## hydroxylated anatase TiO2(001) slab with 4.7 terminally bound OH per nm² of surface, N atom (in C4H13N2Si; bonded to 2 C and Si) of the adsorbed product of the step O-H* + SiH(NMe2)3 → O-SiH(NMe2)2* + HNMe2, coverage 0.78 per nm²
r²SCAN ΔSCF on r²SCAN+rVV10 geometries results
remark: its lab check passed, but had no case like this; the real surface's full reconstruction is left out; the product may have lower forms
core-level N 1s binding energy (from the vacuum level of the adsorbate-free surface, calibrated to one measured line): 403.90 eV